Calculated properties

| Crystal | Space group | Method | Bulk modulus K [GPa] |
|---|---|---|---|
| CsLiTeBr4Cl2 | C2 | MACE-MPA-0+D3(BJ) (machine-learned potential) | 12 |
| CoNi3 | #139 | DFT-r2SCAN | 221 |